Calculated properties

| Compound | Symmetry | System | Theory | Result |
|---|---|---|---|---|
| pyrope garnet Mg3Al2Si3O12 | - | hydrogen interstitial defect | r2SCAN with HSE06 band edges | (+1/-1) defect level above the top of the valence band 4.85 eV; (+1/-1) defect level below the bottom of the conduction band 2.21 eV |
| HfxZr1−xO2 (x = 0.75) | Pbca | random solid solution | hybrid DFT (HSE06) | calculated Eg (with SOC) 5.71 eV; calculated direct gap Eg^dir 5.92 eV; calculated bandgap bowing coefficient b 0.55 eV |